compound & symmetry & case & theory & remark & result \\
\hline
C & Fd-3m & C vacancy & r²SCAN & - & (+2/+1) CTL above the VBM -0.13 eV; (+1/0) CTL above the VBM 0.38 eV; (0/-1) CTL above the VBM 1.79 eV; (-1/-2) CTL above the VBM 4.21 eV \\
PdNi2La6 & Immm & - & r²SCAN & - & formation enthalpy -0.32 eV per atom \\
ZrSc2O & Cmmm & (110) slab, top layer a half layer of Zr, then Sc & r²SCAN & - & outward displacement of the outermost Zr atoms relative to the slab centre -0.32 Å \\
wurtzite AlN & P63mc & S on N's site next to Sc on Al's site & HSE06 & shallow levels aren't counted & highest stable charge state 1 e; lowest stable charge state 0 e \\
V5Ge & Cmmm & (110) slab, top layer a half layer of Ge, then V & r²SCAN & - & WF 4.44 eV \\
TiSr3O5 & I4/mcm & (112) slab, top layer a half layer of Sr4O2, then 2 O, from the bulk band edges & r²SCAN & - & E_vac − E_CBM -0.55 eV \\
Cr3Ge & Pm-3n & (100) surface, ending in half a plane of Cr over Cr2Ge & r²SCAN & - & γ_surf 1.57 J m-2 \\
Ni0.375Mg0.625WO4 & P2/c & random mixed crystal & r2SCAN+U & - & formation enthalpy -2.35 eV per atom \\